Crystal, Space group, System, Functional, Calculated Eg^dir [eV], E(ε) − E(0) [meV atom⁻¹], avg. in-plane stress (+ = tension) [GPa]
Cs2AuBi, Cmcm, "+3% biaxial strain in the (100) plane, other dimensions held", hybrid DFT (HSE06), 1.087, 7.462, 0.790